scheelite-type CsTcO4 (space group I41/a)
functional: PBEsol
net moment: 0.0 μB/atom

LuZrPd2 intermetallic (space group P4/nmm, no. 129)
functional: r²SCAN
volume: 19 Å³/atom

Th4Rh4PbSn intermetallic (space group Pmmm, no. 47)
functional: r²SCAN
volume: 23 Å³/atom

ZnB2O4 (space group I-4, no. 82)
functional: r²SCAN
energy above competing phases: 38 meV/atom